formula & symmetry & method & result \\
\hline
CuInSiTe$_{4}$ & I$\bar{4}$, tetragonal & r2SCAN+rVV10 & 1D u$_{rms}$(Cu) at 298 K 0.134 angstrom; 1D u$_{rms}$(In) at 298 K 0.120 angstrom; 1D u$_{rms}$(Si) at 298 K 0.113 angstrom; 1D u$_{rms}$(Te) at 298 K 0.116 angstrom \\
CsMnF$_{4}$ & P4/n, tetragonal & r2SCAN+U & 1D u$_{rms}$(Cs) at 298 K 0.144 angstrom; 1D u$_{rms}$(Mn) at 298 K 0.091 angstrom; 1D u$_{rms}$(F) at 298 K 0.146 angstrom \\
6R-lead(II) iodide & - & r2SCAN+rVV10 & 1D u$_{rms}$(Pb) at 298 K 0.175 angstrom; 1D u$_{rms}$(I) at 298 K 0.177 angstrom \\
α-cobalt iodide & - & r2SCAN+U+rVV10 & 1D u$_{rms}$(Co) at 298 K 0.142 angstrom; 1D u$_{rms}$(I) at 298 K 0.134 angstrom \\